DFT results

Calculations on the reaction GaCl3 → GaCl2* + Cl* at a full inhibitor layer of aniline (bound by aniline → C6H6N* + ½ H2; 2.6 per nm²) on bare Mo(110) surface (1.54 nm² cell, gas at 10 Pa) with transition-state theory on optB88-vdW//r2SCAN+rVV10 (remark: not checked against measurements; from a constrained structure, not a true saddle; the inhibitors move aside, over an unknown barrier; with estimated vibrations) yield an Arrhenius parameter Ea for the rate constant from the adsorbed state at 250 °C of 0.46 eV, a log10 of the first-order rate constant for reaction of the adsorbed species, in s⁻¹, at 250 °C of 8.6, a log10 of the backward rate constant (s⁻¹) at 250 °C of 10.6 and a log10(r_fwd / s⁻¹) per site at 250 °C, reverse reaction neglected of 4.2.
With ωB97M-V//ωB97X-D3(BJ), we obtain for gaseous BFCl⁻ (anion of: chlorofluoroboron) a ground-state multiplicity of 1.
Calculations on a Ge–H defect pair (Ge(Si)–H(i)) in 4H-silicon carbide (4H polytype, charge 0, spin 1/2, on the quasi-cubic site of Si, about Cs symmetry, nucleus: C with 4 Si at 1.88 to 1.90 Å, 2.3 Å from the atom with the most spin) with PBEsol on HSE06 geometries (remark: this charge is never the stable one) yield a ¹³C Fermi contact term a of 14.3 MHz, a dipolar part of the ¹³C hyperfine interaction, (A∥ − A_iso)/2 of 4.40 MHz and a spin-up minus spin-down electron count in the atom's Voronoi cell of 0.041 electrons.
Calculations on the reaction CH3NC(CH3)NCH2* → CH3CNCH3* + CH2N* on Al-terminated θ-CuAl2(001) with RPBE//rev-vdW-DF2 yield a transition-state energy relative to the adsorbed reactant of 1.04 eV and an apparent activation energy relative to the gas-phase reactant of -1.25 eV.
Calculations on molybdenum disilicide [#139] (C11b structure, under a constant hydrostatic tension of 2 GPa, in tension along [001], other stresses relaxed, stress and strain counted from the hydrostatic state) with r²SCAN yield a true stress in tension at 1% strain of 4.73 GPa, a true stress in tension at 2.5% strain of 11.1 GPa, a true stress in tension at 5% strain of 19.9 GPa and a true stress in tension at 7.5% strain of 26.4 GPa.
Calculations on the band of the bend of OH bonded to Ge (3 modes per cell) at the reacting site before the step O-H* + MoO2Cl2 → O-MoO2Cl* + HCl on Ge(100)-2×1 saturated with one OH and one H per dimer (OH groups aligned on one side of the row) (1.3 nm² cell) with PBEsol (remark: not checked against measurements; rough, from few k-points) yield an infrared band strength per cell, summed over the two in-plane axes of 700 km/mol.
With PBEsol ΔSCF on r2SCAN+rVV10 geometries, we obtain for a C atom (bonded to H, 2 C and Hf; one of 5 alike) of intact adsorbed HfCp(NMe2)3 on clean (100) surface of TiN (coverage 0.86 per nm²) (remark: its lab check passed, but had no case like this; the hole is probably overscreened in this small cell; a charge-transfer final state, so the main line may lie higher) a BE(C 1s) relative to the Fermi edge with single-line experimental calibration of 285.49 eV.
Calculations on the gas-phase reaction Nb(OH)5 → Nb(OH)4 + OH with r2SCAN-D4//PBE0-D3(BJ) (remark: not checked against measurements) yield a BDE_298 of 416.8 kJ mol⁻¹.
Calculations on SiMe3(NHSiMe3) adsorbed on bare monoclinic ZrO2(-111) (coverage 0.75 per nm², intact) with r2SCAN+rVV10 (remark: at best metastable, as a reacted form is lower in r2SCAN+rVV10) yield a shortest N-Zr bond length between adsorbate and surface of 2.63 angstrom, a shortest hydrogen bond donated by the adsorbate's N-H group, H···O distance of 2.05 angstrom, a largest change in d(Si–N) from the free to the adsorbed molecule of 0.054 angstrom, a largest change in d(N–H) from the free to the adsorbed molecule of 0.017 angstrom and a largest change in d(Si–C) from the free to the adsorbed molecule of 0.015 angstrom.
With PBEsol ΔSCF on r2SCAN geometries, we obtain for a Zn–vacancy defect pair (ZnGa–VO) in IGZO [#10] (Ga and Zn ordered in rows, charge -1, on the O site with 2 Ga at 1.88 to 2.15 Å and 2 Zn at 1.97 Å, atom: Ga with 5 O at 1.86 to 2.20 Å, 3.3 Å from the defect) (remark: such values missed their lab check, which had only other elements) a Ga 2p core-level shift relative to the perfect crystal of -0.46 eV.
With PBEsol (partly with r2SCAN force constants) + T-matrix and Boltzmann transport, we obtain for Sb replacing In (SbIn) in cubic indium(III) phosphide [#216] (charge +1, 1 unpaired electron, no free-carrier scattering, 1e20 defects/cm³) (remark: the same calculation in r2SCAN missed its lab check on dopants that give free carriers; leaves out scattering by the defect's spin or reorientation; from a small supercell, whose images affect the defect strongly) a lattice thermal conductivity κL at 300 K in the mass-only approximation for defect scattering of 50.3 W/(m K).
With harmonic transition-state theory on rev-vdW-DF2, we obtain for the Ir(CH2CHCH2)2* → Ir(CH2CHCH2)(CH2CCH2)* + H* step on the Si-terminated IrSi(011) slab (axes b < a < c) (remark: this method missed its lab check on barriers) a log10(kf/s⁻¹) at 200 °C of 5.0, a log10(kf/s⁻¹) at 300 °C of 6.5, a log10(kf/s⁻¹) at 400 °C of 7.6 and a base-10 logarithm of the per-site reverse rate constant in s⁻¹ at 300 °C and unit coverages of 2.4.